DFT results

Bi2Te2Se, sheet, +2.4% biaxial strain in its plane | GGA-PBE | electron band mass 0.09 m_e
Zn2AsI [R3m] | PBE+D3(BJ) | electron band mass 0.09 m_e
Ag2MgHgAs2S6 [P1], +1.5% uniaxial strain along [100] | mBJ | electron band mass 0.68 m_e
O13 Pb4 Sb2 Zr2 [Imm2], uniaxial strain ∥ [100]: -1.2% | rSCAN | electron band mass 0.36 m_e